At the RPBE on r2SCAN geometries level, dissolved Pd in MoP [P-6m2] (rich limits set by the pure elements or spontaneous vacancies, ignoring other compounds) (remark: not checked against measurements) shows an equilibrium interstitial diffusion activation energy Q in the Mo-rich limit, measured from its lowest-energy site of 5.05 eV and an equilibrium interstitial diffusion activation energy Q in the P-rich limit, measured from its lowest-energy site of 6.31 eV.

At the optB86b-vdW on r2SCAN geometries level, dissolved Sb in ZrC [Fm-3m] (rich limits set by the pure elements or spontaneous vacancies, ignoring other compounds) (remark: not checked against measurements) shows an equilibrium interstitial diffusion activation energy Q in the Zr-rich limit, measured from its lowest-energy site of 8.85 eV and an equilibrium interstitial diffusion activation energy Q in the C-rich limit, measured from its lowest-energy site of 8.15 eV.

According to r2SCAN, Sn impurity in TiSi [Pnma] (Δμi ≤ 0 and vacancy E_f ≥ 0 as the only bounds on the rich limits, no limits from other compounds) (remark: not checked against measurements) has an equilibrium interstitial diffusion activation energy Q in the Ti-rich limit, measured from its lowest-energy site of 7.83 eV and an equilibrium interstitial diffusion activation energy Q in the Si-rich limit, measured from its lowest-energy site of 6.22 eV.

According to PBEsol on r2SCAN geometries, dissolved Zn in Ta2C [P-3m1] (rich limits set by the pure elements or spontaneous vacancies, ignoring other compounds) (remark: not checked against measurements) has an equilibrium interstitial diffusion activation energy Q in the Ta-rich limit, measured from its lowest-energy site of 5.07 eV and an equilibrium interstitial diffusion activation energy Q in the C-rich limit, measured from its lowest-energy site of 6.07 eV.

According to PBEsol on r2SCAN geometries, Rh impurity in HfC [Fm3̄m] (Δμi ≤ 0 and vacancy E_f ≥ 0 as the only bounds on the rich limits, no limits from other compounds) (remark: not checked against measurements) has an equilibrium interstitial diffusion activation energy Q in the Hf-rich limit, measured from its lowest-energy site of 5.27 eV and an equilibrium interstitial diffusion activation energy Q in the C-rich limit, measured from its lowest-energy site of 6.49 eV.

At the optB86b-vdW on r2SCAN geometries level, Cu impurity in IrSi [Pnma] (Δμi ≤ 0 and vacancy E_f ≥ 0 as the only bounds on the rich limits, no limits from other compounds) (remark: not checked against measurements) shows an equilibrium interstitial diffusion activation energy Q in the Ir-rich limit, measured from its lowest-energy site of 1.96 eV and an equilibrium interstitial diffusion activation energy Q in the Si-rich limit, measured from its lowest-energy site of 3.26 eV.

At the PBEsol on r2SCAN geometries level, Sn impurity in Mo₂C [Pbcn] (Δμi ≤ 0 and vacancy E_f ≥ 0 as the only bounds on the rich limits, no limits from other compounds) (remark: not checked against measurements) shows an equilibrium interstitial diffusion activation energy Q in the Mo-rich limit, measured from its lowest-energy site of 5.16 eV and an equilibrium interstitial diffusion activation energy Q in the C-rich limit, measured from its lowest-energy site of 5.46 eV.

According to r2SCAN, Cr impurity in VN [P6̄m2] (Δμi ≤ 0 and vacancy E_f ≥ 0 as the only bounds on the rich limits, no limits from other compounds) (remark: not checked against measurements) has an equilibrium interstitial diffusion activation energy Q in the V-rich limit, measured from its lowest-energy site of 8.73 eV and an equilibrium interstitial diffusion activation energy Q in the N-rich limit, measured from its lowest-energy site of 11.44 eV.

At the RPBE on r2SCAN geometries level, Ir impurity in Ni₃Si [Pm3̄m] (Δμi ≤ 0 and vacancy E_f ≥ 0 as the only bounds on the rich limits, no limits from other compounds) (remark: not checked against measurements) shows an equilibrium interstitial diffusion activation energy Q in the Ni-rich limit, measured from its lowest-energy site of 4.17 eV and an equilibrium interstitial diffusion activation energy Q in the Si-rich limit, measured from its lowest-energy site of 4.74 eV.

At the optB86b-vdW on r2SCAN geometries level, Ta impurity in RuSi [Pm3̄m] (Δμi ≤ 0 and vacancy E_f ≥ 0 as the only bounds on the rich limits, no limits from other compounds) (remark: not checked against measurements; this route is in doubt) shows an equilibrium interstitial diffusion activation energy Q in the Ru-rich limit, measured from its lowest-energy site of 8.72 eV and an equilibrium interstitial diffusion activation energy Q in the Si-rich limit, measured from its lowest-energy site of 8.46 eV.

According to PBEsol on r2SCAN geometries, Ir impurity in WN [Pm3̄m] (Δμi ≤ 0 and vacancy E_f ≥ 0 as the only bounds on the rich limits, no limits from other compounds) (remark: not checked against measurements) has an equilibrium interstitial diffusion activation energy Q in the W-rich limit, measured from its lowest-energy site of 5.76 eV and an equilibrium interstitial diffusion activation energy Q in the N-rich limit, measured from its lowest-energy site of 6.85 eV.

According to optB86b-vdW on r2SCAN geometries, V impurity in MoC [P6̄m2] (Δμi ≤ 0 and vacancy E_f ≥ 0 as the only bounds on the rich limits, no limits from other compounds) (remark: not checked against measurements) has an equilibrium interstitial diffusion activation energy Q in the Mo-rich limit, measured from its lowest-energy site of 7.90 eV and an equilibrium interstitial diffusion activation energy Q in the C-rich limit, measured from its lowest-energy site of 8.35 eV.

At the PBEsol on r2SCAN geometries level, Rh impurity in NbSi₂ [P6₂22] (Δμi ≤ 0 and vacancy E_f ≥ 0 as the only bounds on the rich limits, no limits from other compounds) (remark: not checked against measurements) shows an equilibrium interstitial diffusion activation energy Q in the Nb-rich limit, measured from its lowest-energy site of 3.43 eV and an equilibrium interstitial diffusion activation energy Q in the Si-rich limit, measured from its lowest-energy site of 4.79 eV.

At the RPBE on r2SCAN geometries level, Ge impurity in TaN [P6̄2m] (Δμi ≤ 0 and vacancy E_f ≥ 0 as the only bounds on the rich limits, no limits from other compounds) (remark: not checked against measurements; may not be converged with the cell's size; this route is in doubt) shows an equilibrium interstitial diffusion activation energy Q in the Ta-rich limit, measured from its lowest-energy site of 7.60 eV and an equilibrium interstitial diffusion activation energy Q in the N-rich limit, measured from its lowest-energy site of 9.56 eV.

At the optB86b-vdW on r2SCAN geometries level, dissolved Nb in WSi2 [I4/mmm] (rich limits set by the pure elements or spontaneous vacancies, ignoring other compounds) (remark: not checked against measurements; may not be converged with the cell's size; this route is in doubt) shows an equilibrium interstitial diffusion activation energy Q in the W-rich limit, measured from its lowest-energy site of 9.67 eV and an equilibrium interstitial diffusion activation energy Q in the Si-rich limit, measured from its lowest-energy site of 10.59 eV.

According to PBEsol on r2SCAN geometries, V impurity in TaSi₂ [P6₂22] (Δμi ≤ 0 and vacancy E_f ≥ 0 as the only bounds on the rich limits, no limits from other compounds) (remark: not checked against measurements) has an equilibrium interstitial diffusion activation energy Q in the Ta-rich limit, measured from its lowest-energy site of 4.97 eV and an equilibrium interstitial diffusion activation energy Q in the Si-rich limit, measured from its lowest-energy site of 6.72 eV.

According to r2SCAN, dissolved Pd in Nb2N [P-31m] (rich limits set by the pure elements or spontaneous vacancies, ignoring other compounds) (remark: not checked against measurements; a lower, disordered structure isn't counted; this route is in doubt) has an equilibrium interstitial diffusion activation energy Q in the Nb-rich limit, measured from its lowest-energy site of 3.98 eV and an equilibrium interstitial diffusion activation energy Q in the N-rich limit, measured from its lowest-energy site of 5.56 eV.

According to optB86b-vdW on r2SCAN geometries, Be impurity in TiB₂ [P6/mmm] (Δμi ≤ 0 and vacancy E_f ≥ 0 as the only bounds on the rich limits, no limits from other compounds) (remark: not checked against measurements; may not be converged with the cell's size; this route is in doubt) has an equilibrium interstitial diffusion activation energy Q in the Ti-rich limit, measured from its lowest-energy site of 6.71 eV and an equilibrium interstitial diffusion activation energy Q in the B-rich limit, measured from its lowest-energy site of 5.39 eV.

According to PBEsol on r2SCAN geometries, dissolved Mo in ZrSi2 [Cmcm] (rich limits set by the pure elements or spontaneous vacancies, ignoring other compounds) (remark: not checked against measurements) has an equilibrium interstitial diffusion activation energy Q in the Zr-rich limit, measured from its lowest-energy site of 3.64 eV and an equilibrium interstitial diffusion activation energy Q in the Si-rich limit, measured from its lowest-energy site of 4.68 eV.

At the r2SCAN level, Sb impurity in TiSi₂ [Cmcm] (Δμi ≤ 0 and vacancy E_f ≥ 0 as the only bounds on the rich limits, no limits from other compounds) (remark: not checked against measurements) shows an equilibrium interstitial diffusion activation energy Q in the Ti-rich limit, measured from its lowest-energy site of 7.74 eV and an equilibrium interstitial diffusion activation energy Q in the Si-rich limit, measured from its lowest-energy site of 7.03 eV.

At the r2SCAN level, Ir impurity in Zr [P6₃/mmc] (remark: this method missed its lab check; this route is in doubt) shows an activation energy for interstitial diffusion at equilibrium, referenced to the most stable site of 1.07 eV.

According to optB86b-vdW on r2SCAN geometries, Na impurity in IrO₂ [P4₂/mnm] (Δμi ≤ 0 and vacancy E_f ≥ 0 as the only bounds on the rich limits, no limits from other compounds) (remark: not checked against measurements) has an equilibrium interstitial diffusion activation energy Q in the Ir-rich limit, measured from its lowest-energy site of 1.79 eV and an equilibrium interstitial diffusion activation energy Q in the O-rich limit, measured from its lowest-energy site of 4.62 eV.

At the RPBE on r2SCAN geometries level, W impurity in HfB₂ [P6/mmm] (Δμi ≤ 0 and vacancy E_f ≥ 0 as the only bounds on the rich limits, no limits from other compounds) (remark: not checked against measurements; may not be converged with the cell's size; this route is in doubt) shows an equilibrium interstitial diffusion activation energy Q in the Hf-rich limit, measured from its lowest-energy site of 12.70 eV and an equilibrium interstitial diffusion activation energy Q in the B-rich limit, measured from its lowest-energy site of 15.63 eV.

According to optB86b-vdW on r2SCAN geometries, Au impurity in Pd₂Si [P6̄2m] (Δμi ≤ 0 and vacancy E_f ≥ 0 as the only bounds on the rich limits, no limits from other compounds) (remark: not checked against measurements; this route is in doubt) has an equilibrium interstitial diffusion activation energy Q in the Pd-rich limit, measured from its lowest-energy site of 4.33 eV and an equilibrium interstitial diffusion activation energy Q in the Si-rich limit, measured from its lowest-energy site of 4.34 eV.